According to PBEsol ΔSCF on HSE06 geometries, an O atom (bonded to 1 Si at 1.67 Å and 2 Al at 1.76 to 1.79 Å; 3.1 Å from the defect's centre; 2.3 Å into the amorphous Al2SiO5 from the interface at the Ga face (0001) of GaN) at a Ga dangling bond (backed by three N) with added Cl (charge 0; 0.1 Å into the GaN from the interface at the Ga face (0001) of GaN) in a stack of Al₂SiO₅ film on the GaN(0001) substrate (remark: atoms' shifts narrowly missed their lab check; one small model of the interface; includes a wider rearrangement of the stack) has an O 1s chemical shift relative to the same atom in the absence of the defect of 0.61 eV, an O 1s initial-state shift referenced to the same atom without the defect of 0.45 eV and a final-state (screening) contribution to the O 1s binding energy shift relative to the same atom in the defect-free structure of 0.16 eV.

At the HSE06 on r2SCAN geometries level, Sb on Ge's site at the 90° Shockley partial in germanium in Fd3̄m (Burgers vector 1/6⟨112⟩, line along ⟨110⟩, glide plane (111), core structure: glide set, with the single-period reconstruction, one defect per 16.1 Å of line) (remark: the same calculation in r2SCAN missed its lab check in Si; an electronic state is unsure) shows a defect–dislocation binding energy at E_F = E_V + 0.04 eV, positive for attraction of 0.19 eV and a defect–dislocation binding energy at E_F = E_V + 0.61 eV, positive for attraction of 0.78 eV.

At the DFT-r2SCAN level, interstitial H near the interface of monoclinic HfO2(001) on amorphous SiO2 (0.2 Å into the amorphous SiO2 from interface 2, bonded to 1 O at charge +2, bonded to 1 Hf + 1 Si at charge -1, Fermi level at the VBM of monoclinic HfO2, against H2 molecules) (remark: one site in one model; not checked against measurements) shows a formation energy (q = +2) of -1.14 eV, a formation energy (q = +1) of -2.12 eV and a formation energy (q = -1) of 4.48 eV.

According to PBEsol on HSE06 geometries, an Au substitutional adjacent to Fe in an interstitial position in diamond cubic silicon in Fd3̄m (charge 0, spin 3/2, about Cs symmetry, nucleus: Si with 3 Si at 2.33 to 2.34 Å, 1 Au at 2.42 Å and 1 Fe at 2.91 Å, 2.91 Å from the atom with the most spin) (remark: another electronic state than HSE06's; not a gapped ground state in this method) has a local spin population from Voronoi analysis of 0.074 electrons.

At the ωB97X-D3(BJ) level, gaseous W(CO)5(PH3)⁻ (doublet, in loosely held pieces, anion of: pentacarbonyl(phosphine)tungsten) shows a zero-point vibrational energy of 1.765 eV.

According to ωB97M-V/SMD//B3LYP-D4, the wet-etch step in which aqueous OH⁻ breaks the Ga-As bond of the GaAs cluster model Ga(OH)₂(H₂O)-AsH₂ (1 M etchant, no further explicit water, hydrolysis) (remark: this method missed its lab check; the change with temperature is unreliable; the metal has fewer neighbors than in many solids, so may react far more easily than its film; the metal may hold too few waters; with so few waters the barrier may be far off; ωB97M-V's barriers on metals are below measured ones) has a log10 of the per-bond transition state theory rate in s⁻¹ at 80 °C in 1 M etchant of -1.4.

At the B3LYP-D4/C-PCM with no outer waters level, [Sc(C₁₀H₁₂N₂O₈)(H₂O)]⁻ dissolved in water (distorted pentagonal bipyramidal, singlet, ligand bound by 2 amine N and 4 carboxyl O; ligand, in any protonation state: ethylenediaminetetraacetate) shows a maximum harmonic frequency ω_max of 3846 cm⁻¹.

At the DFT-r2SCAN level, an O atom (bonded to 1 Ga and 2 Zn; to 1 Ga and 3 Zn without the defect; 2.90 Å from the defect) at an O vacancy holding two H (charge 0; as two H on metals; the missing O was bonded to 2 Ga and 1 Zn; nearest metals Ga at 1.7 Å, Zn at 1.8 Å, Ga at 2.1 Å, Ga at 3.0 Å and Ga at 3.3 Å) in amorphous Ga-Zn oxide (Ga:Zn = 2:1) (remark: such values missed their lab check; a learned potential made the glass) shows a ¹⁷O quadrupole coupling C_Q (eQV_zz/h) of 4.29 MHz and a quadrupole asymmetry parameter η of 0.05.

According to PBEsol ΔSCF on r2SCAN+rVV10 geometries, a surface Zn atom (bonded to 3 O, and to N of the adsorbate; 1.2 Å below the adsorbate-free surface's top heavy atom) beside the adsorbed product of the step O-SnMe(NMe2)2* + H2O → O-SnMe(NMe2)(OH)* + HNMe2 (earlier: SnMe(NMe2)3 binds at O-H and loses NMe2 as HNMe2) on hydroxylated (0001) slab of wurtzite ZnO (bridging OH: 5.6 nm⁻²) (θ = 0.92 nm⁻²) (remark: its lab check passed, but had no case like this; the slab has an unscreened polarization field; the slab's own field lowers the top's lines by roughly 0.2 eV against the substrate's; the product may have lower forms) has a Zn 2p3/2 relative binding energy (substrate line set to zero) of 0.20 eV.

At the r2SCAN molecular dynamics level, one impact of a neutral 25 eV H atom on rearranged form of amorphous Si3N4 with F and NH (incident along the normal, on a line that passes 1.77 Å from H 0.7 Å above the top and 1.30 Å from N at the top, slab at 0 K, depths below the host's highest atom, negative above it) (remark: one trajectory, not a mean; a learned potential made the glass) shows a shortest projectile–atom distance in the 0.1 fs snapshot of 2.83 Å, a shortest projectile–atom distance in the 1 fs snapshot of 2.37 Å, a shortest projectile–atom distance in the 2 fs snapshot of 2.01 Å, a shortest projectile–atom distance in the 2.9 fs snapshot of 1.62 Å, a shortest projectile–atom distance in the 3.8 fs snapshot of 1.36 Å and a shortest projectile–atom distance in the 4.8 fs snapshot of 1.18 Å.

According to LAK on r2SCAN geometries, an O atom (bonded to 1 In, 1 Ga and 2 Zn at 1.92 to 2.23 Å) in a-InGaZnO (In:Ga:Zn = 1:3:6) (pristine, quenched model 5) (remark: such values missed their lab check; a learned potential made the glass) has a ¹⁷O quadrupole coupling C_Q (eQV_zz/h) of 2.99 MHz.

According to rev-vdW-DF2, interstitial O in the W(100) subsurface (1.2 O nm⁻², minimum-energy site for 2.15 Å ≤ depth ≤ 4.3 Å) (remark: this method missed its lab check on pure metals) has an oxygen absorption energy from H₂O gas with release of H₂ gas (positive = endothermic) of 2.66 eV and a ΔE vs. O(ads) of 4.47 eV.

According to DFT-HSE06, Zn incorporated on the Mg sublattice in B1 magnesia (charge +1, spin 1/2, about D2h symmetry, nucleus: Mg with 6 O at 2.07 to 2.13 Å, 2.13 Å from the atom with the most spin, mean of 4 alike) (remark: the sign means little, as η is near 1) has a C_Q(²⁵Mg) of 1.09 MHz and a η of 0.92.

At the r2SCAN+rVV10 level, a slab model of the orthorhombic Pca21 ZrO₂ (100) surface (free-standing, 6 cation layers) (lutetium substituted for zirconium in the second cation layer, 2 Lu and 1 oxygen vacancy per 51 Å² (1×2) cell, bare surfaces, polar axis along c) (remark: not checked against measurements; the doped film is only metastable; the k-mesh can miss a band edge; 4f levels left out) shows an IP (surface near the dopants) of 7.24 eV, an ionisation energy of the far face of 7.58 eV, a χ (dopant-side surface) of 3.45 eV, an electron affinity (E_vac − E_C), far face of 3.79 eV and a calculated band gap (counting any surface states) of 3.80 eV.

At the r2SCAN with semicore states level, an O atom (bonded to 3 Ga at 1.88 to 1.91 Å) (the higher in coupling of 2 such) in In-Ga-O in the amorphous phase (In:Ga at. ratio 1:5) (pristine, quenched model 5) (remark: such values missed their lab check; a learned potential made the glass) shows a ¹⁷O quadrupole coupling C_Q (eQV_zz/h) of 6.56 MHz.

At the r2SCAN ΔSCF on r2SCAN+rVV10 geometries level, a C atom (in C8H23OSb2Si2; bonded to 3 H and C) of the adsorbed product of the step O-Sb(OEt)2* + Sb(SiMe3)3 → O-Sb(OEt)(Sb(SiMe3)2)* + SiMe3(OEt) (earlier: Sb(OEt)3 binds at O-H and loses OEt as EtOH) on (101) surface of α-cristobalite SiO₂ with a single-silanol density of 4.9 nm⁻² (θ = 0.61 nm⁻²) (remark: not checked against measurements; the product may have lower forms; less sure, as electrons probably drifted into a level that the hole pulls down) shows a core-level C 1s binding-energy shift (relative to C bonded to 3 H and C in gaseous Sb(OEt)3) of -0.17 eV and a final-state (screening) part of the C 1s shift (relative to C bonded to 3 H and C in gaseous Sb(OEt)3) of -0.79 eV.

According to RPBE//rev-vdW-DF2, NH₂NH/Ir(111) precovered with hfac at a density of 1.9 nm⁻² (1.61 nm² cell, hfac: hexafluoroacetylacetonate) (remark: the same calculation in rev-vdW-DF2 missed its lab check on clean surfaces) has a reaction energy of formation from gaseous NH₃ and gaseous H₂ of 1.38 eV.

According to harmonic transition-state theory on optB88-vdW//rev-vdW-DF2, the reaction HCOOH* → CHOH* + O* on Mo(110) precovered with 2.3 (Cp) per nm² (1.75 nm² cell) (remark: the same calculation in rev-vdW-DF2 missed its lab check on clean surfaces' barriers; the barrier may be too high, as the path starts above the reactants' lowest state) has a decadic logarithm of the forward rate coefficient in s⁻¹ at 200 °C of 8.2.

At the PBEsol on HSE06 geometries level, Mg incorporated on the Hf sublattice adjacent to S incorporated on the O sublattice in monoclinic hafnia (charge -1, spin 1/2, on the O site with 3 Hf at a mean 2.08 Å, about C1 symmetry, nucleus: Mg with 4 O at 1.95 to 2.21 Å and 1 S at 2.36 Å, part of the defect, 2.36 Å from the atom with the most spin) (remark: this charge is never the stable one; the isotropic part lacks core polarization) shows an isotropic part of the ²⁵Mg hyperfine tensor of -1.12 MHz and an axial component b of the ²⁵Mg hyperfine tensor (A_∥ = A_iso + 2b) of -0.40 MHz.

At the HSE06 on r2SCAN geometries level, a Ga atom (bonded to 5 O; 3.74 Å from the defect) at an O vacancy (charge +2; the missing O was bonded to 2 In and 2 Ga; nearest metals In at 2.1 Å, Ga at 2.2 Å, In at 2.2 Å, Ga at 2.5 Å and Ga at 3.7 Å) in In-Ga-O in the amorphous phase (In:Ga at. ratio 2:1) (remark: such values missed their lab check; a learned potential made the glass) shows a ⁷¹Ga quadrupolar coupling constant C_Q of 11.6 MHz.

At the r2SCAN+rVV10 level, the reaction HCl(g) → Cl(surface) + 1/2 H2(g) on Cl/Si₀.₅Ge₀.₅(100)-p(2×2) (buckled dimers) at 6.5 Cl nm⁻², from the clean surface (surface area of 1.23 nm² per cell) (remark: this method missed its lab check on metals; one random arrangement of the alloy) shows a mean ΔE_rxn from zero up to this coverage of -1.57 eV.

According to binary-encounter-Bethe (BEB) theory on G0W0 levels//ωB97X-D3(BJ), gaseous TiCpH3 (name: (cyclopentadienyl)trihydridotitanium) (remark: not checked against measurements) has a 70 eV total electron ionisation (EI) cross-section of 16.9 Å², a 100 eV total electron ionisation (EI) cross-section of 16.4 Å², a 200 eV total electron ionisation (EI) cross-section of 12.9 Å², a 500 eV total electron ionisation (EI) cross-section of 7.56 Å² and a 1000 eV total electron ionisation (EI) cross-section of 4.58 Å².

At the DFT-r2SCAN level, dissolved La in Ru₂Al₃ in I4/mmm (chemical potentials bounded by the elemental phases or spontaneous vacancy formation, competing compounds not considered) (remark: this method missed its lab check) shows an equilibrium E_a for Ru-vacancy-assisted diffusion from the ground-state site, Ru-rich of 7.46 eV, an equilibrium E_a for Al-vacancy-assisted diffusion from the ground-state site, Ru-rich of 3.00 eV, an equilibrium E_a for Ru-vacancy-assisted diffusion from the ground-state site, Al-rich of 3.08 eV and an equilibrium E_a for Al-vacancy-assisted diffusion from the ground-state site, Al-rich of 5.00 eV.

According to DFT-PBEsol, diffusion of the In_Co-V_Co complex in hcp cobalt (path: the lowest for long-range travel) has a diffusion barrier of 1.30 eV.

According to DFT-HSE06, interstitial O near the interface of amorphous Al2O3 on amorphous In3GaZn2O8 (2.5 Å into the amorphous In3GaZn2O8 from interface 2, bonded to 1 Ga + 2 In + 1 Zn at charge +1, bonded to 3 In + 1 Zn at charge -2) (remark: one site in one model; one charge is only metastable; the glass itself may hold the carrier; not converged with the cell's size; this method missed its lab check; includes rebonding) has a ΔQ (0/-1) of 16.0 amu^½ Å.

According to ωB97M-V/SMD//B3LYP-D4 with 12 explicit outer waters, [WO(H₂PO₄)(OH)₂(H₂O)₂] in aqueous solution (octahedral, doublet, ligand bound by 1 phosphoryl O, protonated at phosphoryl O ×2; ligand, in any protonation state: phosphate) (remark: a structure keeps a stray imaginary mode) has a total intrinsic atomic orbital (IAO) charge on the outer waters of 0.27 e.

According to ωB97X-D3(BJ), the reactant complex of the gas-phase protolysis RuOF4 + CH3CH(CH3)OH → RuO(CH3CH(CH3)O)F3 + HF (singlet) has a H–F separation for the bond created by the reaction of 2.22 Å and a MBO of the H–F bond that forms in the reaction of 0.00.

At the PBE0-D3(BJ)/SMD//B3LYP-D4 level, acid hydrolysis of the Si–C bond in the low-k organosilicate cluster model Si(CH₃)(OH)₂-CH₃ by aqueous H₃O⁺ (plus 3 explicit H2O, etchant conc. 1 M, proceeding directly with no adduct on a path other than the lowest found) (remark: this method missed its lab check; probably too high, as the hydronium must stay beside the bond) shows an effective activation Gibbs energy at 25 °C (maximum rise above the lowest preceding minimum, reactants included) of 168.1 kJ/mol.

According to DFT-r2SCAN, the 10 O atoms (those within 4 Å of the defect) at an O vacancy (charge +2; the missing O was bonded to 2 In and 1 Ga; nearest metals Ga at 2.3 Å, In at 2.5 Å, In at 2.6 Å, Zn at 2.9 Å and In at 3.1 Å) in amorphous In-Ga-Zn oxide (In:Ga:Zn = 3:2:1) (remark: not checked against measurements; a learned potential made the glass; without the cell's charged background, about 0.2 eV higher per unit of positive charge) has a mean O 1s binding energy shift in the initial-state approximation, relative to the same atoms without the defect of -0.04 eV.

At the r2SCAN on HSE06 geometries level, Si incorporated on the Zr sublattice adjacent to Y incorporated on the Zr sublattice in monoclinic zirconium dioxide in P2₁/c (charge 0, spin 1/2, about C1 symmetry, nucleus: O with 3 Zr at 2.10 to 2.22 Å and 1 O at 2.18 Å, 2.18 Å from the atom with the most spin) (remark: a lower, rearranged state exists; in a test radical the isotropic part was over 25% off the all-electron value) shows an isotropic ¹⁷O hyperfine constant A_iso of -72.4 MHz and an anisotropic ¹⁷O hyperfine coupling constant b (A∥ = a + 2b) of -56.6 MHz.

At the B3LYP-D4/C-PCM level, the second transition structure for H₂O₂ oxidation of the Al-As bond in water, Al(OH)₂(H₂O)-AsH₂ cluster representing AlAs (3 further explicit waters, etchant at 1 mol/L, multistep oxidation; at this point: 2 H transfers) shows an Al–As_LG distance (LG: leaving group) of 2.459 Å and a magnitude of the imaginary wavenumber of 347 cm⁻¹.

At the DFT-PBEsol level, interphase-boundary diffusion of Si along coincidence-matched Ru(0001)/Ti-terminated TiN(111) (16:13 coincidence cell, rotation angle 13.9°, TiN strained by 0.3% and 0.3%) (remark: the same calculation in r2SCAN missed its lab check; an idealized interface) shows a diffusion activation energy along [21̄1̄0], including any defect formation of 3.74 eV, a diffusion activation energy along [011̄0], including any defect formation of 3.74 eV, a minimum activation energy over directions, referenced to bulk diffusion of -0.88 eV and an activation energy in the easiest direction minus the bulk value, plus the segregation energy of -1.51 eV.